Computed values

transition-state theory on RPBE//r²SCAN+rVV10 gives the reaction O-SiH2(NEt2)* → O-SiH2(NHEt)* + CH2=CH2 (alkene elimination; following O-H* + SiH2(NEt2)2 → O-SiH2(NEt2)* + HNEt2; the grafted Si is bonded to one O of the surface) on OH-terminated α-cristobalite SiO2(101), 4.9 single SiOH/nm² (A = 1.63 nm² per surface cell) (remark: not checked against measurements) a log10 of k in 1/s for the activated step at a temperature of 100 °C of -12.9, a log10 of k in 1/s for the activated step at a temperature of 200 °C of -7.4, a log10 of k in 1/s for the activated step at a temperature of 300 °C of -3.9 and a log10 of k in 1/s for the activated step at a temperature of 400 °C of -1.3. transition-state theory on HSE06-D3(BJ)//r²SCAN+rVV10 predicts that the reaction SiHCl3(g) → SiHCl2* + Cl* (dissociative adsorption) at two top atoms that surface each other across a trough (bare Si and bare Si) on otherwise H-covered Si(110) (1.25 nm² cell) (remark: r2SCAN+rVV10 missed its lab check on barriers) has a lg(k/s⁻¹), adsorbed state → TS, at 800 °C of 10.7 and a lg(k/s⁻¹), adsorbed state → TS, at 1000 °C of 10.9. transition-state theory on HSE06-D3(BJ)//r²SCAN+rVV10 gives the reaction AsH3(g) → AsH2* + H* (dissociative adsorption; AsH2 goes to the Si atom and H to the Ge atom) at two bonded surface atoms (bare Si and bare Ge) on H-covered Si(110) surface, apart from the reacting sites (A = 1.25 nm² per surface cell) (remark: r2SCAN+rVV10 missed its lab check on barriers) a lg(k/s⁻¹), adsorbed state → TS, at 1000 °C of 10.5.